{"compound": "the aqueous oxidation of the Si-H bond of Si(OH)-H on an edge of a ten-atom cage cut from silicon and capped with H, as on a (100) face (a cluster model of silicon) by H2O2 with NH3", "system": "3 further explicit waters, etchant at 1 mol/L, its parts already together, multistep oxidation", "method": "r2SCAN-D4/SMD//B3LYP-D4", "remark": "this method missed its lab check", "Gibbs free energy of the reactant complex relative to the separated reactants at 25 °C [kJ/mol]": 5.9, "relative Gibbs energy of TS1 (Si-O bond forming and H transfer, 25 °C, separated reactants taken as zero) [kJ/mol]": 39.0, "free energy ΔG of the reaction intermediate referenced to infinitely separated reactants (adduct, 25 °C) [kJ/mol]": 28.1, "ΔG‡ of TS2 for H transfer with O–H formation, Si–H cleavage and O–O cleavage at 25 °C, measured from the separated reactants [kJ/mol]": 32.0, "relative Gibbs energy of the post-reaction complex (25 °C, separated reactants as zero) [kJ/mol]": -424.1}